RPBE on rescaled rev-vdW-DF2 geometries predicts that Sc in place of one Si atom in the top plane of the Si-terminated tetragonal WSi2(112) surface (remark: the same calculation in rev-vdW-DF2 missed its lab check on pure metals) has a formation energy of substitutional Sc on the Si site (referenced to the elemental solids) of -0.99 eV and an energy of segregation from the corresponding site 4.4 Å deep to this site (negative if favorable) of -2.12 eV.
r2SCAN meta-GGA gives Sc incorporated on the Ga sublattice complexed with a Ga vacancy defect in GaP (gallium(III) phosphide) (lowest-energy structure on the migration pathway) (remark: a rival form or path lies close; not checked against measurements) a V_rel (q = -3, E_F = VBM) of -0.9 Å3 and a relaxation volume of the defect with charge -3, electron chemical potential at the CBM of 8.3 Å3.
ωB97X-D3(BJ) predicts that the gas-phase oxidative addition Ir(MeCp) + SiHCl3 → IrH(SiCl3)(MeCp) has a q(Ir) (Hirshfeld, reactant 1) of 0.03 e, a Si–H interatomic distance for the bond undergoing reaction in the second reactant of 1.47 Å, a Mayer bond order (MBO) of the reactive Si–H bond in the second reactant of 0.94 and a Hirshfeld charge at the Si center of the second reactant of 0.35 e.
GGA-PBEsol gives the band of the symmetric Ru-O stretch of O bonded to Pt and Ru (one mode per cell) at the reacting site after the step RuO4 → RuO3* + O* on clean (111) surface of platinum (A_cell = 1.1 nm²) (remark: such values missed their lab check in r2SCAN+rVV10; the product may have lower forms) a wave number (harmonic) of 742 1/cm.
PBEsol on r²SCAN geometries gives Bi diffusion by exchange with a vacancy in Ti2AlN (P63/mmc) (on the Al sublattice, in a pair with one Al vacancy) (remark: not checked against measurements; activation energies built on it missed their lab check) a migration barrier within the (001) plane of 0.80 eV and a peak energy of the highest impurity–vacancy exchange step, measured from the most strongly bound impurity–vacancy pair of 0.50 eV.
r2SCAN meta-GGA predicts that Zn/Ge co-doped rocksalt GaN with 4.17% Zn and 4.17% Ge on the cation sites (0 GPa, Ga44Zn2Ge2N48 quasirandom supercell, single configuration) (remark: the same calculation in r2SCAN+rVV10 missed its lab check) has an energy difference from the wurtzite phase, E − E_wurtzite of 930.0 meV per formula unit.
r²SCAN on r²SCAN+rVV10 geometries gives intact adsorbed Ta(NMe2)5 on hydroxylated monoclinic ZrO2(-111), with 4.5 bridging OH per nm² (coverage 0.75 per nm²) (remark: at best metastable, as a reacted form is lower; a bond of the surface opens) a ΔE_vac (adsorbate-covered minus adsorbate-free surface) of 0.20 eV.
harmonic transition-state theory on rev-vdW-DF2 predicts that H atom transfer from adsorbed CH3C(CH2)NCHCHN to the Al-terminated NiAl(100) surface, leaving CH2C(CH2)NCHCHN* (remark: this method missed its lab check on barriers) has a log10 of the forward rate coefficient in s⁻¹ at 200 °C of 2.6, a log10 of the forward rate coefficient in s⁻¹ at 300 °C of 4.3, a log10 of the forward rate coefficient in s⁻¹ at 400 °C of 5.6 and a lg(k_rev/s⁻¹) at 300 °C, site-normalised, unit coverages of -0.3.
r2SCAN meta-GGA gives the 12 O atoms (those within 4 Å of the defect) at an O vacancy (charge 0; the missing O was bonded to 2 In and 1 Zn; nearest metals In at 2.0 Å, Zn at 2.3 Å, In at 2.6 Å, Zn at 2.6 Å and In at 3.0 Å) in amorphous phase of In-Ga-Zn-O with 2:1:3 cation stoichiometry (remark: not checked against measurements; a learned potential made the glass; it may ionize in a larger cell) an average initial-state O 1s BE shift vs. the same atoms in the defect-free cell of 0.10 eV.
r²SCAN+rVV10//rev-vdW-DF2 predicts that the reaction HN(CH3)2* → N(CH3)2* + H* on Al-terminated D023-ZrAl3(110) (remark: not checked against measurements) has a reaction energy relative to isolated adsorbed species, without coadsorbate interactions of -0.67 eV.
HSE06 hybrid DFT predicts that Y on Al's site in wurtzite AlN (P63mc) (charge +1, spin 1/2, about Cs symmetry, nucleus: Al with 4 N at 1.87 to 1.90 Å, 4.53 Å from the atom with the most spin, mean of 2 alike) has a quadrupole coupling constant C_Q(²⁷Al) of -2.77 MHz, an EFG asymmetry (V_xx − V_yy)/V_zz of 0.48, a local spin population from Voronoi analysis of 0.005 electrons, a PAW-sphere p spin population of the atom of 0.004 electrons and an atomic d spin population ρ_d (PAW sphere) of 0.002 electrons.
r2SCAN meta-GGA predicts that a free-standing 1.11 nm thick (001) film of Al3Hf (I4/mmm) (D022 structure, 5 atomic layers, both faces Al-terminated, 300 K, current along [010]) (remark: not checked against measurements) has a ballistic conductance per unit width G/W of 6.60 G₀/nm, a specific ballistic conductance G_b/A of 0.462 ×10¹⁵ S/m², a ballistic conductance per unit area relative to bulk of 0.887 and a conductivity ratio σ/σ_bulk assuming equal, constant relaxation times of 0.672.
r2SCAN meta-GGA gives an O atom (bonded to 3 In; to 3 In and 1 Zn without the defect; 2.75 Å from the defect) at an O vacancy holding one H (charge -1; as H on metal; the missing O was bonded to 3 In; nearest metals In at 1.7 Å, In at 2.3 Å, In at 2.5 Å, In at 3.0 Å and In at 3.0 Å) in amorphous In-Zn mixed oxide with a molar In-to-Zn ratio of 2:1 (remark: such values missed their lab check; a learned potential made the glass; the structure isn't a minimum in HSE06; it may ionize in a larger cell; metals trap two of the electrons, and in HSE06 such forms are almost never as stable as charge +1) a ¹⁷O C_Q of 4.08 MHz and an electric-field-gradient (EFG) asymmetry η of 0.69.
r²SCAN on HSE06 geometries predicts that Au incorporated on the Si sublattice in 4H-carborundum (4H polytype, charge -1, spin 1, on the hexagonal site of Si, about Cs symmetry, nucleus: C with 4 Si at 1.87 to 1.89 Å, 4.78 Å from the atom with the most spin, mean of 2 alike) (remark: the ground state is unsure) has a local spin population from Voronoi analysis of 0.033 electrons.
rev-vdW-DF2 predicts that the band of the antisymmetric C-H stretch of CH3 bonded to Al (4 modes per cell) at the reacting site after the step O-SiMe3* + AlMe3 → O-AlMe2* + SiMe4 (earlier: SiMe3(NMe2) binds at O-H and loses NMe2 as HNMe2) on SiO2(101) (α-cristobalite, 4.9 single silanols/nm²) (A_cell = 1.6 nm²) (remark: not checked against measurements; the product may have lower forms) has an I_IR per cell (E ⊥ surface) of 24 km/mol.
r²SCAN+rVV10 predicts that a surface Si atom (bonded to 4 Co, and to Hf of the adsorbate; 1.5 Å below the adsorbate-free surface's top heavy atom) beside intact adsorbed HfCp(NMe2)3 on clean Si-Co-Si trilayer-terminated CoSi2(111) (at a coverage of 0.91/nm²) (remark: partly dissociated, with a bond stretched by over 18%) has a shortest Si–Co bond length of 2.26 Å, a maximum bond distance r_max(Si–Co) of 2.28 Å and a Si–Hf(ads) bond length of 3.26 Å.
RPBE on r²SCAN geometries gives Re diffusion by exchange with a vacancy in RuAl (ruthenium monoaluminide) (Pm-3m) (on the Al sublattice, in a pair with one Al vacancy) (remark: the same calculation in r2SCAN missed its lab check; the vacancy wasn't relaxed in its final electronic state) an E_a for diffusion at constant c_v of 4.19 eV.
PBEsol on HSE06 geometries predicts that Sb on Hf's site in HfZrO4 (Pc) (polar orthorhombic phase, Hf and Zr in alternate (001) planes, charge 0, spin 1/2, about C1 symmetry, nucleus: Zr with 7 O at 2.05 to 2.31 Å, 3.6 Å from the atom with the most spin) (remark: this charge is never the stable one) has a ⁹¹Zr quadrupole coupling constant C_Q of -21.8 MHz and a local spin population from Voronoi analysis of 0.009 electrons.
RPBE on rescaled rev-vdW-DF2 geometries predicts that a single Mn-for-Mo substitution in the uppermost atomic plane of Mo(111) (remark: the same calculation in rev-vdW-DF2 missed its lab check on pure metals) has a substitutional defect formation energy E_f (μ_Mn from the isolated atom, μ_Mo from the elemental solid) of -3.38 eV and an energy of segregation from the corresponding site 5.2 Å deep to this site (negative if favorable) of -0.72 eV.
r²SCAN+rVV10 gives sulfur-alloyed rutile TiO2 containing 1 S in place of O per 16 formula units (stress-free, space group Fmm2) (remark: not checked against measurements; the rutile cell can't hold a distortion that may lower it) a fractional contribution of oxygen to the valence band edge of 0.53, a fractional contribution of sulfur to the valence band edge of 0.28, a fractional contribution of titanium to the valence band edge of 0.19 and a titanium character of the conduction-band-edge states of 0.96.
r²SCAN+rVV10 predicts that a surface Hf atom (bonded to 5 O and F, and to Ru of the adsorbate; 3.3 Å below the adsorbate-free surface's top heavy atom) beside intact adsorbed RuCp2 on amorphous HfO2 bearing 6.7 fluorine atoms per square nanometer (at a coverage of 0.84/nm²) (remark: one small patch, and a learned potential made the glass; the surface is metastable, as it has a lower form) has a shortest Hf–O bond length of 1.97 Å, a maximum bond distance r_max(Hf–O) of 2.59 Å, a d_Hf-F of 2.13 Å and a Hf–Ru(ads) bond length of 3.57 Å.
r2SCAN meta-GGA gives amorphous CaMgSi2O6 with one added La atom (for q = +1, averaged over cells with only the lowest-energy site of each counted) (remark: a learned potential made the glass) a Bader effective charge of La, positive for electron loss of 2.19 e and a M_tot of 0.0 μ_B.
HSE06 hybrid DFT gives N on O's site near the interface of SiO2 on the polar faces of GaN (1.3 Å into the amorphous SiO2 from interface 1, the Ga face, (0001), of GaN against SiO2, at a site bonded to 1 Ga + 1 Si) (remark: one site in one model; includes a wider rearrangement of the stack; not converged with the cell's size; this method missed its lab check; includes rebonding) a mass-weighted displacement ΔQ between charge states +3 and 0 of 21.7 amu^½ Å.
r²SCAN+rVV10 predicts that the etch step (*Si)Si(OH)3 + H2O(g) → *SiH + Si(OH)4(g) (H2O breaking the last Si-Si back bond; once the site has reacted with 2 H2O) on Si(110), with one H on each top Si atom (1.25 nm² cell) (remark: may include the relief of strain in an etched pit) has a Δμ_⊥ per cell (outward positive, post-step minus pre-step surface, any gas product gone) of -0.08 e Å.